Simulation summary

1. monoclinic HfO2 in P21/c, Na on Hf's site, net spin 1 μB at charge 0 and 0 μB at charge -1, in a metastable form at charge 0: r2SCAN (remark: such energies were too low in their lab check) vertical emission energy for radiative capture of an electron by the defect in charge state 0 3.06 eV